Calculated properties

[B2GP-PLYP-D3(BJ)//ωB97X-D3(BJ)] gas-phase ion-pair formation e⁻ + Al(SiMe3)Cl → AlCl⁻ + SiMe3⁺ + e⁻ (remark: not checked against measurements): 0 K thermochemical threshold energy = 7.17 eV